DFT results

According to hybrid DFT (HSE06), S on N's site next to a vacancy of B in BN (F-43m) (charge -1, spin 1/2, about C3v symmetry, nucleus: N with 4 B at 1.57 Å, 2.87 Å from the atom with the most spin, mean of 3 alike) has a smallest-magnitude principal value of the ¹⁴N hyperfine tensor of 2.97 MHz, a ¹⁴N A-tensor eigenvalue of intermediate magnitude of 2.97 MHz, a largest-magnitude principal value of the ¹⁴N hyperfine tensor of 6.25 MHz and a core contribution to A<sub>iso</sub>(¹⁴N) of -0.95 MHz. According to hybrid DFT (HSE06), the Zn<sub>Al</sub>-Ti<sub>Al</sub> complex in wurtzite aluminum nitride (charge +1, spin 1/2, about Cs symmetry, nucleus: N with 3 Al at 1.85 to 1.88 Å and 1 Zn at 1.95 Å, 3.29 Å from the atom with the most spin, mean of 2 alike) has a smallest-magnitude principal value of the ¹⁴N hyperfine tensor of -0.79 MHz, a ¹⁴N A-tensor eigenvalue of intermediate magnitude of -0.85 MHz, a largest-magnitude principal value of the ¹⁴N hyperfine tensor of 10.0 MHz and a core contribution to A<sub>iso</sub>(¹⁴N) of -3.52 MHz. According to hybrid DFT (HSE06), the N<sub>O</sub>-Ag<sub>Zn</sub> complex in wurtzite zinc oxide (P6<sub>3</sub>mc) (charge -1, spin 1/2, about C3v symmetry, nucleus: N with 3 Zn at 1.92 Å and 1 Ag at 2.14 Å, part of the defect and with the most spin) has a smallest-magnitude principal value of the ¹⁴N hyperfine tensor of -5.86 MHz, a ¹⁴N A-tensor eigenvalue of intermediate magnitude of -5.86 MHz, a largest-magnitude principal value of the ¹⁴N hyperfine tensor of 75.8 MHz and a core contribution to A<sub>iso</sub>(¹⁴N) of -28.2 MHz. According to hybrid DFT (HSE06), Fe on Ga's site next to N on O's site in β-Ga2O3 (C2/m) (charge +1, spin 5/2, on the Ga site with 6 O at a mean 2.00 Å and the O site with 3 Ga at a mean 1.87 Å, about Cs symmetry, nucleus: N with 1 O at 1.51 Å, 2 Ga at 1.96 Å and 1 Fe at 2.09 Å, part of the defect, 2.09 Å from the atom with the most spin) has a smallest-magnitude principal value of the ¹⁴N hyperfine tensor of 7.12 MHz, a ¹⁴N A-tensor eigenvalue of intermediate magnitude of 7.64 MHz, a largest-magnitude principal value of the ¹⁴N hyperfine tensor of 11.4 MHz and a core contribution to A<sub>iso</sub>(¹⁴N) of -0.92 MHz.